[LAK ΔSCF on r²SCAN geometries] amorphous InGaZnO4 of low density (5.53 g/cm³), nearest metal to an H on metal at an O vacancy holding one H (charge +1) (remark: not checked against measurements; a learned potential made the glass; some sites include a lasting rearrangement of the glass): scatter (1σ) of the core-level Ga 2p binding-energy shift (over 14 sites where that is Ga) = 0.38 eV, scatter (1σ) of the core-level Zn 2p binding-energy shift (over 4 sites where that is Zn) = 0.17 eV